r2SCANh gives VBe$_{16}$Ge$_{15}$As$_{32}$ (No. 81) (remark: the magnetic order is undecided) a net spin moment of 0.02 μB per atom.
r²SCAN predicts that Th4Ru7Ge6 (Im-3m) has a net spin moment of 0.00 μB per atom.
r²SCAN gives Pr$_{4}$CuS$_{3}$ (No. 166) (remark: 4f moments left out) a net spin moment of 0.00 μB per atom.
r²SCAN gives Zr2Be2In (P4/mbm) a net spin moment of 0.00 μB per atom.
r²SCAN predicts that NiRuS4 (P21/c) has a net spin moment of 0.00 μB per atom.
r²SCAN predicts that Rh$_{5}$Al$_{2}$Si (No. 55) has a net spin moment of 0.00 μB per atom.
r²SCAN predicts that Hf$_{15}$TiO$_{32}$ (No. 229) has a net spin moment of 0.00 μB per atom.
r²SCAN gives KYGeS4 (P21) a net spin moment of 0.00 μB per atom.
r²SCAN predicts that PrEuRuH$_{6}$ (No. 216) (remark: 4f moments left out; the magnetic order is undecided) has a net spin moment of 0.82 μB per atom.
r²SCAN predicts that calcium imide (No. 107) has a net spin moment of 0.00 μB per atom.
HSEsol gives SrGe$_{4}$O$_{9}$ (No. 150) a net spin moment of 0.00 μB per atom.
r²SCAN predicts that Ca$_{2}$Pd$_{3}$ (No. 64) has a net spin moment of 0.00 μB per atom.